First-principles data

* ordered CdS0.5Se0.5 (R3m, rhombohedral), (0001) biaxial strain ε = +0.5% (a {111} plane of the underlying cubic structure): PBEsol calculated largest eigenvalue gap in the neighborhood of the Fermi level 0.603 eV, calculated occupied-unoccupied gap 0.603 eV
* Y3Sc2InN6 (Pm, monoclinic), neutral scandium-on-yttrium antisite (ScY) (site 3 of 3), cell size N_atoms = 24: HSEsol calculated largest eigenvalue gap in the neighborhood of the Fermi level 1.554 eV, calculated occupied-unoccupied gap 1.554 eV
* Ba3Ti2SnO9 (Cmm2, orthorhombic), substitutional nitrogen on the oxygen site (NO) (next to 2 Sn), 5.56% N-doped: TPSS calculated largest eigenvalue gap in the neighborhood of the Fermi level 1.484 eV, calculated occupied-unoccupied gap 0.707 eV
* LuSi2NbO8 (I-4m2, tetragonal): PBEsol calculated largest eigenvalue gap in the neighborhood of the Fermi level 2.843 eV, calculated occupied-unoccupied gap 2.843 eV